First-principles data

Mg4ZnCdO6 [Pm], neutral Mg vacancy (VMg) (site 2 of 4), 24-atom supercell / PBEsol / net spin moment of the cell 2 μB / largest spin moment on one atom 0.306 μB
HfCoNiSi2 [I-4m2] / r2SCAN / volume 13.2 Å³/atom
WTiO4 [Pmma], (100) surface, 5.9 Å film / PBEsol / work function 3.99 eV
SnGe [F-43m], Al substituting for Sn (AlSn), substituted fraction x = 1/16 / r2SCAN (remark: doubtful) / density of states within about 0.4 eV of the Fermi level 0.118 states/eV per atom
GeSiO4 [Pc], (010) surface, 21.4 Å film / PBE / mean distance to the nearest neighbour 1.661 Å / distance between the film's outermost nuclei 20.92 Å / shortest distance between two atoms 1.624 Å
SnBiSbTe4 [R3m], Zn substituting for Bi, 1 in 4 / rev-vdW-DF2 / substitution energy 0.35 eV
hcp Zn(0001) surface [P6_3/mmc], 4.9 Å thick film / PBE+D3(BJ) / surface energy 0.83 J/m2 [expt.: surface energy 0.4 J/m² (single crystal, (0001) face, 298 K, approximate value, cleavage)]
Co2PtNiAl4 [Amm2] / WC / computed band gap 0.00 eV